We ran PET-OMat-S (machine-learned potential) on CdPbP2 (space group I-42d) and found that its heat of formation is 0.09 eV per atom. We ran r²SCAN on Ga2AlP2As (space group Cm) and found that its heat of formation is -0.56 eV per atom. When hexagonal B₄HfZr (space group P6/mmm, No. 191) is calculated with HSE, the heat of formation is -1.10 eV per atom. We ran r²SCAN on In2AlP3 (space group P3m1) and found that its heat of formation is -0.47 eV per atom. We ran GGA-PBEsol on CaCd2ZnTe4 (space group R3m) and found that its heat of formation is -0.58 eV per atom. We ran DFT-LDA on orthorhombic HfIn₃Pt₃Zr₂ (space group Amm2, No. 38) (remark: doubtful: it includes the strain energy of another functional's geometry) and found that its heat of formation is -0.82 eV per atom. We ran GGA-PBEsol on monoclinic Br₂Cl₄GaGeRb (space group C2, No. 5) and found that its heat of formation is -1.19 eV per atom. We ran MACE-MPA-0 (machine-learned potential) on monoclinic InS₄Zr₂ (space group P2/m, No. 10) and found that its heat of formation is -1.32 eV per atom. When orthorhombic N₄TaTi₂Zr (space group Pmm2, No. 25) is calculated with mBEEF (remark: doubtful: it includes the strain energy of another functional's geometry), the heat of formation is -1.54 eV per atom. We ran SCAN on tetragonal KMgSb (space group P4/nmm, No. 129) (remark: doubtful: it includes the strain energy of another functional's geometry) and found that its heat of formation is -0.68 eV per atom. We ran r²SCAN on tetragonal RhSi₆Sr (space group P4/mmm, No. 123) and found that its heat of formation is -0.28 eV per atom. We ran RPA@PBEsol on L12 CrPd₃ (space group Pm-3m, No. 221) (remark: not the ground state; doubtful: it includes the strain energy of another functional's geometry) and found that its heat of formation is -0.11 eV per atom.